Simulation summary

compound  space group  system  theory  remark  result
TiN(111)/orthorhombic Hf₀.₅Zr₀.₅O₂/TiN(111) stack  -  added O atom (bonded to 6 Ti at 2.13 to 2.25 Å; 1.2 Å into the electrode from the electrode's outer plane that the polarization points towards) at O on N's site (1.2 Å into the electrode from the electrode's outer plane that the polarization points towards) in a stack  r²SCAN ΔSCF  atoms' shifts narrowly missed their lab check; one small model of the interface; the stack's own moments are left out; the shift's zero is unsure by a few tenths of an eV; includes this model's interface dipole  O 1s core-level binding energy shift, referenced to the mean line 3 to 5.5 Å from the metal in orthorhombic Hf₀.₅Zr₀.₅O₂ without the defect 0.24 eV
isolated slab with 6 metal-atom layers built from bulk ferroelectric Pca21 ZrO₂ in the (100) orientation  -  c as the polar axis, adsorbate-free 1×2 supercell of area 51 Å² containing 2 Nd_Zr and 1 V_O, dopants in the second cation layer from the surface  r²SCAN+rVV10  not checked against measurements  site-averaged neodymium effective coordination number 6.0; average nearest-neighbor bond length of Nd 2.351 Å; average Bader charge on the neodymium atoms 2.13 e; shortest Nd–Nd distance 3.57 Å; minimum distance r_min from Nd to the O vacancy site 2.01 Å; mean change of the bond vectors well away from the dopants 0.03 Å
2×1-reconstructed Si(100) with each dimer atom terminated by one H  -  reaction Si-H* + MnCp2 → Si-Mn(C5H5)* + CpH (ligand exchange on a hydrogen-ended surface), surface supercell of 1.18 nm²  HSE06-D3(BJ)//r²SCAN+rVV10  not checked against measurements  adsorption energy of the reactant before it reacts (negative values mean binding) -0.38 eV; E_rxn (separated products vs. separated reactants) -0.05 eV
aqueous In(OH)F(H₂O)-NHIn(OH)₂(H₂O) + OH⁻ reaction (In–N cleavage, InN cluster model)  -  microsolvated by 3 additional H2O, c(etchant) = 1 mol/L, bond hydrolysis  ωB97M-V/C-PCM//B3LYP-D4  this method missed its lab check; the metal has fewer neighbors than in many solids, so may react far more easily than its film; the metal may hold too few waters; ωB97M-V's barriers on metals are below measured ones; forms with a further bridge, which can be much lower, were left out  Gibbs free energy barrier at 25 °C (largest rise from the reactants or any preceding minimum) 66.1 kJ mol⁻¹; log10 of the Eyring rate constant per bond (s⁻¹) at 25 °C and 1 M etchant 1.2
theta-aluminium oxide  No. 12  vacancy-assisted diffusion of substitutional calcium on aluminum sites, path: the lowest for long-range travel along one line, charge -4  HSE06 hybrid DFT  depends on the cell's size; a rival form or path lies close; not checked against measurements  migration volume ΔVm = ∂Em/∂P 10.6 Å³; dE_m/dε for in-plane biaxial strain, (001) plane (ε > 0 in tension) -435 meV/%; strain sensitivity of the diffusion (migration) barrier, ∂Em/∂ε, uniaxial stress along [100], tension positive -46 meV/%
wurtzite beryllia  -  vacant oxygen site, net magnetization 1 μB (q = -1), 0 μB (q = -2)  DD-r²SCAN  one charge is never the lowest (negative U); a lower electronic state was found; such barriers missed their lab check, and real ones can be far lower  classical barrier to electron trapping by the defect in charge state -1, from configuration-coordinate curves 0.01 eV; Marcus barrier for conduction-band electron capture by the -1 charge state 0.00 eV
an O vacancy near the interface of amorphous SiO2 on monolayer MoS2  -  4.5 Å into the amorphous SiO2 from interface 1, total charge 0, reaction: Si-Si + H2 → Si-H + H-Si  HISS  one path at one site in one model; may include a change elsewhere in the stack; not checked against measurements  EIS relative to neutral site + H₂(g) -0.02 eV; ETS − E(site⁰) − E(H₂, gas) 2.85 eV; relative energy of the final state (zero: separated neutral site and H₂ gas molecule) -0.28 eV
Al diffusion along the coincidence-site-lattice interface between Rh(111) and O-terminated α-quartz SiO₂(0001)  -  surface cell ratio 13:4, misorientation 13.9°, ε1 = -1.5% and ε2 = -1.5% in SiO₂  RPBE  the same calculation in r2SCAN missed its lab check; an idealized interface; metastable, as the host can rebuild around the defect  ΔE of the Al interstitial or interstitialcy vs. the most stable Al configuration there 0.99 eV
W(110), with half a layer of O in threefold hollows (2×1)  -  Cl atom (in Cl3Hf; bonded to Hf, and to 2 W of the surface) of the adsorbed product of the step HfCl4 → HfCl3* + Cl*, coverage 0.88 per nm²  PBEsol ΔSCF on r²SCAN+rVV10 geometries  not checked against measurements; the product may have lower forms  Cl 2p3/2 BE shift (after adding the work function of the surface without adsorbates, reference: Cl attached to Hf in HfCl₄ vapor) -1.99 eV
polar orthorhombic ZrO₂ with Sn substituting for 6.25% of the cations  -  (111) layer under equibiaxial strain of +2%, one Zr₃₀Sn₂O₆₄ special quasi-random cell, domain-wall-free polarization reversal through the tetragonal phase  HSE06 on r²SCAN+rVV10 geometries  -  computed energy band gap (at the transition state) 5.42 eV
baddeleyite (zirconium oxide)  -  selenium substituting for oxygen, O site with Zr coordination number 3 and average bond distance 2.09 Å, supercell moment 1 μB for charge +3, 0 μB for charge +2  r2SCAN meta-GGA  it has rearranged away from the named sites; one charge is never the lowest (negative U); such energies were too low in their lab check  photon energy of vertical emission on electron capture at charge +3, if radiative 2.52 eV
the gas-phase protolysis SiH(N(CH3)2)3 + N2H4 → Si(N(CH3)2)3(NHNH2) + H2  -  -  PBE0-D3(BJ)//ωB97X-D3(BJ)  the same calculation in ωB97M-V missed its lab check on activation energies  ΔH‡ (298 K, singlet path, vs. separated reactants) 132.9 kJ mol⁻¹
clean bixbyite In₂O₃(111) surface  -  Cl atom (bonded to 2 In of the surface) of reacted HCl (split into Cl (on In) and H (on O)), coverage 0.56 × 10¹⁴ cm⁻²  HSE06 ΔSCF on r²SCAN+rVV10 geometries  not checked against measurements; other products may be lower  EB(Cl 2p3/2) − EB(Cl 2p3/2, Cl bonded to H in HCl gas) -3.87 eV
4H-silicon carbide  No. 186  sulfur substituting for carbon paired with nitrogen in an interstitial position, C_h site, net magnetic moment 1 μB at q = 0 and 0 μB at q = -1, not the lowest-energy form but a metastable one at q = 0  r2SCAN meta-GGA  one charge is never the lowest (negative U); this method missed its lab check  charge-state transition level (-/0) referenced to the VBM 1.19 eV; charge-state transition level (-/0) under the CBM 1.41 eV
an extra H atom in amorphous W64B20N16  -  in one cell, at the most stable site, with nearby atoms W 1.83, W 1.85, W 1.89 Å away, without zero-point energy  r2SCAN meta-GGA  not checked against measurements; a learned potential made the glass  energy of solution per solute atom at the most favorable site with respect to gas-phase H₂ -0.09 eV
amorphous In-Ga oxide (In:Ga = 3:1)  -  O atom (bonded to 3 In; to 4 In without the defect; 3.42 Å from the defect) at interstitial H (charge +1; as a hydroxyl; nearest metals In at 2.4 Å, In at 2.6 Å, Ga at 2.8 Å, In at 2.8 Å and In at 3.0 Å)  HSE06 on r²SCAN geometries  such values missed their lab check; a learned potential made the glass; includes a lasting rearrangement of the glass  NQCC C_Q for ¹⁷O 4.84 MHz
a regular Si-O bond near the interface of monoclinic HfO2(001) on amorphous SiO2  -  0.6 Å into the amorphous SiO2 from interface 1, total charge 0, reaction: Si-O + HCl → Si-Cl + H-O  RPBE + transition-state theory with a kT/h prefactor  one path at one site in one model; the bonds that change differ from those named; an end point may not be fully relaxed; not checked against measurements  log10 of the ZPE-corrected forward rate constant in s⁻¹ at 125 °C -13.8; log10 of the ZPE-corrected forward rate constant in s⁻¹ at 400 °C -2.7; log10 kr (s⁻¹, ZPE-corrected, T = 125 °C) 3.1; log10 kr (s⁻¹, ZPE-corrected, T = 400 °C) 7.3
PH₃(ads) → PH₂(ads) + H(ads) on the Cu(111) surface  -  -  optB88-vdW//rev-vdW-DF2  the same calculation in rev-vdW-DF2 missed its lab check  forward activation barrier from the adsorbed reactant 0.71 eV; TS energy vs. gas-phase reactant -0.07 eV
a-SiO₂ surface at a coverage of 4.1 OH/nm²  -  band of the rock of SiH3 bonded to O (2 modes per cell) at the reacting site after the step O-H* + SiH3(NiPr2) → O-SiH3* + HNiPr2, simulation cell of 1.5 nm²  rev-vdW-DF2  not checked against measurements; one small patch, and a learned potential made the glass; the product may have lower forms; less sure, as it couples to atoms that were held  IR intensity per cell with the field normal to the surface 79 km/mol
TiN(111) with a complete NH monolayer at the would-be N positions  -  N atom (in C4H12NSi; bonded to 2 C and Si) of the adsorbed product of the step N-H* + SiH2(NEt2)2 → N-SiH2(NEt2)* + HNEt2, coverage 1.08 × 10¹⁴ cm⁻²  r²SCAN on r²SCAN+rVV10 geometries  an idealized termination; the product may have lower forms; the hole is probably overscreened in this small cell  Bader charge of N with the core hole (hole charge included) -1.32 e; Bader electrons gained by the adsorbate upon core-hole creation (overestimates the charge transfer) 0.37
GaAlAs2 (P-4m2) with Mg on 12.5% of the Ga sites (1.4×10²¹ cm⁻³)  -  ordered alloy, periodic array of neutral dopants, at the undoped r2SCAN lattice, no spin-orbit coupling  TASK on r²SCAN geometries  not checked against measurements  hole Fermi energy (Ev − EF) with the acceptors replaced by host atoms and their holes compensated by jellium 0.294 eV
aqueous oxidation of the Si-H bond of Si-H on the dimer of a nine-atom cage cut from Si(100) and capped with H (a cluster model of silicon) by H2O2 with NH3  -  +3 explicit H2O, [preassociated etchant] = 1 M, stepwise oxidation  ωB97M-V/SMD//B3LYP-D4  this method missed its lab check; probably too high, as this functional overestimates saddles with a long O-O bond  Gibbs energy at 25 °C of the 2nd TS (forming bond H–O, breaking bonds Si–H and O–O) minus that of the separated reactants 117.3 kJ mol⁻¹
cassiterite (stannic oxide)  -  platinum substituting for tin, charge +1, spin 1/2, about D2h symmetry, nucleus: Sn with 6 O at 2.06 to 2.07 Å, 5.87 Å from the atom with the most spin, mean of 4 alike  r²SCAN on HSE06 geometries  -  net unpaired spin inside the atomic Voronoi polyhedron 0.000 electrons
shorted metal/ferroelectric/metal capacitor with a tetragonal BaTiO₃ (001) film (space group P4mm) between a SrO-ended SrRuO₃(001) bottom contact and a Pd(001) top contact  -  17 cation planes thick, ending in TiO2, cubic perovskite SrRuO3 and fcc Pd strained to fit the film, abrupt single-domain model, polarized away from the top interface, reached by spontaneous reversal from the opposite polarity, planes counted from the interface that the polarization points away from  r²SCAN+rVV10  not checked against measurements  local density of states at the Fermi energy in cation plane 1 0.10 per eV per cation; local density of states at the Fermi energy in cation plane 2 0.011 per eV per cation; local density of states at the Fermi energy in cation plane 3 0.0073 per eV per cation; local density of states at the Fermi energy in cation plane 4 0.00025 per eV per cation; local density of states at the Fermi energy in cation plane 5 0.00034 per eV per cation; local density of states at the Fermi energy in cation plane 6 5.7e-06 per eV per cation